DFT results

| formula | system | functional | remark | B z-coordinate relative to the top atoms of the clean slab (positive towards vacuum) [Å] | minimum B–Ni interatomic distance [Å] | minimum B–Si interatomic distance [Å] | atoms-in-molecules (AIM) charge of boron [e] |
|---|---|---|---|---|---|---|---|
| B at a subsurface interstitial site of Si-terminated NiSi2(111) | 2.0 B/nm², most stable site at depth ≤ 2.58 Å | rev-vdW-DF2 | a host atom moved far off its site; metastable, as a structure with a displaced host atom lies lower | -1.23 | 1.91 | 1.99 | -1.32 |